Computed values

Within r²SCAN+rVV10, a surface Sn atom (bonded to 5 O, and to O of the adsorbate; 2.0 Å below the adsorbate-free surface's top heavy atom) beside the adsorbed product of the step OH* + CF3COOH → O2CCF3* + H2O on rutile SnO$_{2}$(110) hydroxylated to 4.7 terminal OH and 4.7 bridging OH per nm² (coverage 0.78 × 10¹⁴ cm⁻²) (remark: the product may have lower forms) is found to have a Sn-O bond length (min) of 2.05 angstrom, a Sn-O bond length (max) of 2.07 angstrom and a tin–oxygen bond distance to the adsorbate of 2.08 angstrom.